First-principles data

| Compound | Space group | Theory | Calculated band gap [eV] |
|---|---|---|---|
| MgHg2SSe2 | P1 | HSE06 | 1.12 |